Simulation summary

[r²SCAN] K2NiPbO4 [P2/m], spins ferromagnetic: formation energy from the elements = -1.31 eV atom⁻¹
[GGA-PBEsol] rhombohedral Al4 Co2 Cu1 Ir1 [R-3m]: average DOS within approximately ±0.2 eV of the Fermi level = 0.592 states/eV per atom
[mBEEF] cubic Co5 Hf1 [F-43m]: mean atomic volume = 12.4 Å³ per atom
[r²SCAN] MoPt2-type VNi2, +3.6% biaxial strain parallel to (001): average DOS within approximately ±0.2 eV of the Fermi level = 0.934 states/eV per atom, average vF = 3.298 10⁵ m/s, ⟨σ∥⟩ (tension positive) = 13.81 GPa
[r2SCAN+rVV10] rhombohedral Ir1 Ni3 Ti4 [R-3m], -0.8% biaxial strain parallel to (0001): average DOS within approximately ±0.2 eV of the Fermi level = 1.117 states/eV per atom, strain energy = 1.356 meV per atom, ⟨σ∥⟩ (tension positive) = -2.026 GPa
[r²SCAN] rhombohedral Fe3 Mn1 Si4 [R3], +1.6% biaxial strain parallel to (0001): net magnetic moment μ = 0.65 μB/atom
[GGA-PBEsol] Cd3S2Se [C2/c]: average of the 6 shortest interatomic distances from the Cd site = 2.743 angstrom
[AM05] orthorhombic Ir1 Pt3 W4 [Fmm2]: average DOS within approximately ±0.2 eV of the Fermi level = 0.569 states/eV per atom